{"compound": "mullite-type Mn2GdO5", "method": "HSE06, on the structure from r²SCAN, of the electrons alone, at long wavelengths", "birefringence in HSE06": 0.285, "refractive index in HSE06": 2.298}
{"compound": "Pt2Y2O7", "space_group": "Imma", "method": "hybrid DFT (HSE06)", "calculated least direct gap [eV]": 3.53, "density [g/cm³]": 8.67, "energy above competing phases [meV/atom]": 69}
{"compound": "LiGa3SnP4", "space_group": "P63mc", "method": "r²SCAN+rVV10", "bulk modulus [GPa]": 63}
{"compound": "LiMoOBrF4", "space_group": "P1", "method": "G0W0 with the Bethe-Salpeter equation (from r²SCAN)", "energy of the lowest direct exciton by G0W0 and the Bethe-Salpeter equation [eV]": 1.30, "binding energy of the lowest singlet exciton on G0W0's levels [eV]": 1.36}